Computed values

- monoclinic ZrO2 (No. 14), yttrium–carbon defect pair (YZr–CO), charge +3, on the O site with 3 Zr at 2.05 to 2.16 Å, atom: Y with 6 O at 2.12 to 2.30 Å, part of the defect: r2SCAN ΔSCF (remark: such values missed their lab check, which had only other elements) Y 3d BE shift referenced to the yttrium-on-zirconium defect with charge -1 1.14 eV, initial-state contribution to the Y 3d core-level shift relative to substitutional Y on the Zr site in charge state -1 1.15 eV, final-state relaxation contribution to the Y 3d BE shift (reference: Y on the Zr sublattice at charge -1) -0.01 eV